First-principles data

Within r2SCAN, Pt2 Sr1 Y1 (P4/mmm) is found to have an interband ε2 (3 eV) of 8.7 and an interband ε2 (5 eV) of 6.6.
Within r2SCAN+rVV10, K2 S2 Se1 Si1 (C2/m) is found to have an electron mass (along b) of 0.64 m_e, an electron mass (at 18° from [101]) of 0.68 m_e and an electron mass (at 6° from [10−1]) of 2.7 m_e.
C10H16Br6In2P2 (Pm) was studied in r2SCAN+rVV10, where its field gradient Vzz (P) equals -5.36 ×10²¹ V/m² and its field gradient's asymmetry (P) equals 0.42.
F6 K1 Tl2 Y1 (P2_1/c) was studied in r2SCAN, where its field gradient Vzz (Y) equals -2.27 ×10²¹ V/m² and its field gradient's asymmetry (Y) equals 0.65.
Within r2SCAN, Bi1 Rh1 Te1 (P2_13) is found to have a distance to the next valence band of 0.42 eV.
Within r2SCAN, ZrNb2As (Cmcm) is found to have a states at the Fermi level of 0.44 per eV per atom.
Ba1 In1 (I4/mmm) was studied in r2SCAN, where its wavelength (dip in reflectance) equals 480 nm and its reflectance (dip in reflectance) equals 41 %.
Within r2SCAN, Ba2LaRh (R3m) is found to have an energy above hull of 94 meV/atom, a cohesive energy of 3.67 eV/atom and a density of 4.85 g/cm³.
pentaniobium trisilicide (I4/mcm) was studied in r2SCAN, where its energy of formation equals -0.69 eV per atom. In the lab, it shows a formation enthalpy of -116 kcal/mol (298 K).
Within r2SCAN, Cs2 O6 Pt1 Se2 (C2/m) is found to have a mean Bader charge (Cs) of 0.89 e, a mean Bader charge (Pt) of 0.92 e, a mean Bader charge (Se) of 1.95 e and a mean Bader charge (O) of -1.10 e.
Ba2 F8 Th1 (I4/mmm) was studied in r2SCAN shifted to the HSE06 gap, where its onset of direct absorption at 1 per μm equals 9.21 eV, its calculated onset above band gap equals 0.38 eV, its onset of direct absorption at 10 per μm equals 9.36 eV, its direct absorption at 589 nm equals 0.00 per μm and its efficiency of an ideal solar cell 0.5 μm thick by direct absorption equals 0.0 %.
Within r2SCAN, Bi1 O2 Pa1 Sr1 (I4mm) is found to have a field gradient Vzz (Sr) of -1.85 ×10²¹ V/m², a field gradient's asymmetry (Sr) of 0.00, a quadrupole coupling size (Sr) of 13.6 MHz, a highest NQR line (Sr) of 2.27 MHz, a field gradient Vzz (Bi) of -19.1 ×10²¹ V/m² and a field gradient's asymmetry (Bi) of 0.00.
LiAg2(BF4)F2 (P1) was studied in r2SCAN, where its calculated band gap equals 2.20 eV.
iridium (P4_2/mnm) was studied in r2SCAN, where its width of hyperbolic range equals 0.00 eV and its mean interband ε2 from 800 to 2500 nm equals 84.
Within r2SCAN, Ca1 N1 P1 Rh1 (P4/nmm) is found to have an interband ε2 (3 eV) of 5.5 and an interband ε2 (5 eV) of 7.4.
Hf1 Ni3 (P6_3/mmc) was studied in r2SCAN, where its colour CIELAB (L*) equals 81, its colour CIELAB (a*) equals 2, its colour CIELAB (b*) equals -1 and its colour CIELAB (C*) equals 2.
Within r2SCAN, Cs2HgF4 (I4/mmm) is found to have a mean Bader charge (Cs) of 0.92 e, a mean Bader charge (Hg) of 1.28 e and a mean Bader charge (F) of -0.78 e.
Mg6PdIn2 (P-62m) was studied in r2SCAN, where its interband ε2 (3 eV) equals 7.8 and its interband ε2 (5 eV) equals 2.2.
Within r2SCAN+rVV10, Cl8 Mg1 Sn3 (C222) is found to have a volume of 29.8 Å³ per atom.
Au3 Ba2 Ga1 Sb4 (P-4m2) was studied in r2SCAN+rVV10, where its elastic constant (C11) equals 82.5 GPa, its elastic constant (C12) equals 61.7 GPa, its elastic constant (C13) equals 54.2 GPa, its elastic constant (C33) equals 89.2 GPa, its elastic constant (C44) equals 30.8 GPa and its elastic constant (C66) equals 20.8 GPa.
As2 Cd1 Cs2 Rb2 (R-3m) was studied in HSE06, where its calculated band gap equals 1.14 eV.
Within r2SCAN+U, K2MnO4 (Pnma) is found to have an other spins edge below the valence band top of 1.53 eV and an other spins edge above the conduction band bottom of 0.92 eV.
Within HSE06, C24H46Cl2P2Pd (P-1) is found to have a calculated band gap of 4.17 eV.
Within r2SCAN, Ga1 Ge2 Sc5 (I4/mcm) is found to have a plasma frequency of 1.71 eV, a rms Fermi velocity of 2.27 ×10⁵ m/s, a resistivity times mean free path of 42.7 ×10⁻¹⁶ Ω m², a lowest plasma frequency of 1.65 eV, a highest plasma frequency of 1.75 eV and a resistivity times mean free path along best axis of 42.1 ×10⁻¹⁶ Ω m².
Pu(OH)2Br (P21/m) was studied in r2SCAN+U, where its electrons per atom (filled shells, H 1s) equals 0.3, its band centre from the valence band top (filled shells, H 1s) equals -7.35 eV, its electrons per atom (filled shells, Br 4p) equals 5.4 and its band centre from the valence band top (filled shells, Br 4p) equals -2.92 eV.
Within r2SCAN+rVV10, lithium yttrium iodide (C2) is found to have an electron mass (at 10° from the normal to the bc plane) of 1.1 m_e, an electron mass (along b) of 1.2 m_e and an electron mass (at 10° from c) of 1.4 m_e.
Pd4Se (P-421c) was studied in r2SCAN, where its mean interband ε2 from 800 to 2500 nm equals 43.
Within r2SCAN, MgRh2Ge2 (I4/mmm) is found to have a field gradient Vzz (Mg) of -0.82 ×10²¹ V/m², a field gradient's asymmetry (Mg) of 0.00, a quadrupole coupling size (Mg) of 3.92 MHz, a highest NQR line (Mg) of 1.18 MHz, a field gradient Vzz (Rh) of 0.41 ×10²¹ V/m² and a field gradient's asymmetry (Rh) of 0.00.
Cd1 K1 Se3 Y1 (Cmcm) was studied in HSE06, where its calculated least direct gap equals 3.00 eV, its calculated band gap with spin-orbit coupling equals 2.87 eV and its calculated least direct gap with spin-orbit coupling equals 2.87 eV.
Sc2 Se1 (C2/m) was studied in r2SCAN, where its absorption of a small sphere in water (400 to 700 nm) equals 18 μm²/μm³ and its absorption of a small sphere in water (700 to 1350 nm) equals 7.8 μm²/μm³.
LaNi2Sn (Pnma) was studied in r2SCAN, where its colour CIELAB (L*) equals 78, its colour CIELAB (a*) equals 1, its colour CIELAB (b*) equals 5 and its colour CIELAB (C*) equals 5.
Within r2SCAN, Mn3 Ni1 P2 (Pmc2_1) is found to have a nearest neighbours (Ni–P) of 2.25 Å and a nearest neighbours (Mn–P) of 2.28 Å.